| Crystal | Symmetry | Functional | Result |
|---|---|---|---|
| Zr4RuPd | Cmmm | r²SCAN | formation energy -0.45 eV per atom |
| CsNa2Cu2Cl6 | P-1 | HSE | calculated E_gap 0.41 eV |
| AgBiVO5 | P-1 | r²SCAN | elastic constant C44 25.6 GPa; elastic constant C55 30.9 GPa; elastic constant C66 30.2 GPa; elastic constant C14 -1.2 GPa; elastic constant C15 12.3 GPa; elastic constant C16 10.9 GPa |
| Sc6Pt5Ge | P2/m | r²SCAN | Bader volume averaged over Sc sites 10.3 Å³; Bader volume averaged over Pt sites 25.9 Å³; Bader volume averaged over Ge sites 22.9 Å³ |
| Y2Rh3Si | R-3m | r²SCAN | shortest Rh–Si distance 2.51 angstrom; shortest Y–Rh distance 2.85 angstrom |
| Sr6Mg23 | Fm-3m | r²SCAN | incompressibility 30 GPa |
| Y4PTe3 | Cmmm | r²SCAN+rVV10 | Re εr at 633 nm wavelength 1.7; imaginary part of the dielectric function at 633 nm 4.8 |
| Sn3As2Te6 | R-3m | r²SCAN+rVV10 | number of electrons in occupied 5s states per Sn atom 1.8; normalized first moment of the occupied Sn 5s projected density of states about the VBM -6.46 eV; number of electrons in occupied 5p states per Sn atom 2.0; normalized first moment of the occupied Sn 5p projected density of states about the VBM -4.17 eV; number of electrons in occupied 4s states per As atom 1.9; normalized first moment of the occupied As 4s projected density of states about the VBM -11.14 eV |